DFT results

r²SCAN run on RhAu3Zn4 intermetallic (P4/mmm, No. 123) finished: colour CIELAB (L*) = 87, colour CIELAB (a*) = 0.00, colour CIELAB (b*) = 11, colour CIELAB (C*) = 11